r2SCAN+rVV10 predicts that a surface Ru atom (bonded to 9 Ru, and to Cl of the adsorbate; 1.2 Å below the adsorbate-free surface's top heavy atom; one of 2 alike) beside reacted SiH2Cl2 (split into ClHSi (on O and Ru), H (on Ru) and Cl (on Ru)) on 0.25 ML O(hcp)/Ru(0001)-(2×2) (at a coverage of 0.99/nm²) (remark: other products may be lower) has a shortest bond length Ru-Ru of 2.58 Å, a longest bond length Ru-Ru of 2.74 Å and a bond length Ru-Cl (to the adsorbate) of 2.57 Å.